Simulation summary

GFN1-xTB (tight binding) predicts that SiGe3 (P3m1, no. 156) has a V/N of 23.6 Å3/atom.
DFT (PBEsol) predicts that CaV2O6 (calcium metavanadate) (P-31m, no. 162) (remark: doubtful) has an effective mass of electrons of 2.61 m₀.
TPSS predicts that Pb2FeTaO6 (P4/mmm) (remark: not the ground state) has a net magnetic moment μ of 0.43 μB/atom.
DFT (PBEsol) gives Ti2In2O7 (C2/m, no. 12) a formation enthalpy of -2.45 eV atom⁻¹.
Experiment gives MnAs (P63/mmc) a formation enthalpy of -59 kJ/mol, or -0.306 eV/atom (single crystal, 298.15 K). SevenNet-l3i5 (machine-learned potential) predicts that MnAs (Pnma) has a formation enthalpy of -0.30 eV atom⁻¹.
optPBE-vdW predicts that Ca3CoO (Pm-3m) (spins parallel) has a largest local magnetic moment (spin contribution) of 1.463 Bohr magnetons.
r2SCAN meta-GGA gives CaMgPH (R-3m) an effective mass of electrons of 0.51 m₀.
OFR2 predicts that ZrScP2 (P4/mmm, no. 123) has a V/N of 18.3 Å3/atom.
r2SCAN+rVV10 predicts that MnLaSbO6 (P312, no. 149) ((0001) in-plane biaxial strain of +1%) has a net magnetic moment μ of 0.33 μB/atom.
rev-vdW-DF2 predicts that CCl4 (Cmc21) has an effective mass of electrons of 2.36 m₀.
DFT (PBEsol) gives CdSiCl6 (R-3, no. 148) (remark: without LO-TO splitting) a highest optical phonon frequency at Γ of 379 cm^-1.
PET-OMat-S (machine-learned potential) gives Mg4Au3 (I4/mmm, no. 139) a formation enthalpy of -0.47 eV atom⁻¹.
BEEF-vdW gives Zn2Pd8P (C2/m, no. 12) a density of states within about 0.4 eV of the Fermi energy of 0.440 states/eV per atom.
r2SCAN+rVV10 predicts that MnV2S4Se2 (P3m1, no. 156) has a density of states within about 0.2 eV of the Fermi energy of 0.347 states/eV per atom, a spin polarization near the Fermi level of 0.07 % and a largest local magnetic moment (spin contribution) of 3.267 Bohr magnetons.
DFT (PBEsol) gives a nanosheet of PuI3 (plutonium(III) iodide) (remark: doubtful) a density of states within about 0.2 eV of the Fermi energy of 2.148 states/eV per atom and a spin polarization near the Fermi level of 100 %.
evGW0@PBEsol predicts that Hg2Cs2Te3 (C2/m, no. 12) has a calculated smallest valence-to-conduction band gap at the same k-point of 1.075 eV.
HSE06 hybrid DFT predicts that Ga5N2PAs2 (Imm2, no. 44) (remark: doubtful) has a calculated smallest valence-to-conduction band gap at the same k-point of 0.408 eV.
r2SCAN meta-GGA gives BiZr2Y2Sb (I4mm, no. 107) a mass density of 7.361 g/cc and a mean distance to the closest neighbouring atom of 3.093 Å.
r2SCAN-L predicts that PtZrS4 (I4_1md, no. 109) has a density of states within about 0.4 eV of the Fermi energy of 0.395 states/eV per atom.
LDA (VWN) gives Ni4Pt (I4/mmm, no. 139) (ferromagnetic order) a net magnetic moment μ of 0.52 μB/atom.
rev-vdW-DF2 predicts that Mo2SbTe3 (P-3m1, no. 164) has a density of states within about 0.4 eV of the Fermi energy of 0.787 states/eV per atom.
DFT (PBEsol) gives VCo2Si3 (R3m) (+1.5% uniaxial strain along [0001], other dimensions held) a density of states within about 0.2 eV of the Fermi energy of 0.421 states/eV per atom, an energy difference ΔE with respect to the unstrained lattice of 2.843 meV per atom and a uniaxial stress σ (positive in tension) of 4.884 GPa.
r2SCAN meta-GGA gives Cu2Au3 (R-3m, no. 166) a density of states within about 0.2 eV of the Fermi energy of 0.280 states/eV per atom.
HSE06 hybrid DFT predicts that Al4GaAs5 (I-4m2, no. 119) ([110] axis strained by +2%, remaining dimensions unchanged) has a mean distance to the closest neighbouring atom of 2.472 Å, a minimum first-shell distance around Ga of 2.477 Å and a longest Ga bond length in the first coordination shell of 2.477 Å.
r2SCAN+rVV10 predicts that Nb3ZrSe8 (R-3m, no. 166) ((0001) in-plane biaxial strain of +1.2%) has a V/N of 23.9 Å3/atom.
OFR2 predicts that GaInAs2 (P3m1, no. 156) (+2.4% biaxial strain in (10-10), no Poisson relaxation) has an energy difference ΔE with respect to the unstrained lattice of 12.42 meV per atom and an average in-plane stress (tensile positive) of 3.325 GPa.
mBJ gives scheelite-type zirconium(IV) silicate ((110) in-plane biaxial strain of +1.5%) a harmonic average of the effective mass of holes over crystal directions of 1.862 m₀.
HSE12s predicts that AuPd4Mn (P-1, no. 2) has a density of states within about 0.4 eV of the Fermi energy of 0.391 states/eV per atom and a largest local magnetic moment (spin contribution) of 4.579 Bohr magnetons.
DFT (PBEsol) predicts that HfZrSbAs (P-6m2) has a density of states within about 0.4 eV of the Fermi energy of 0.282 states/eV per atom.
In experiments on FeTe (P4/nmm), the ordered moment is 2.3 μB (for Fe, approximate). DFT-LDA gives FeTe (iron monotelluride) (P6_3/mmc, no. 194) a density of states within about 0.2 eV of the Fermi energy of 1.178 states/eV per atom, an avg. Fermi velocity vF of 2.773 10⁵ m/s, a spin polarization near the Fermi level of -49.17 % and a largest local magnetic moment (spin contribution) of 2.281 Bohr magnetons.
PET-MAD-S 1.6 (machine-learned potential) gives Pb3In3Ir4 (P2/m, no. 10) a formation enthalpy of 0.03 eV atom⁻¹.
TASK gives C4H6O2Te2 (P-1) an effective mass of electrons of 2.91 m₀.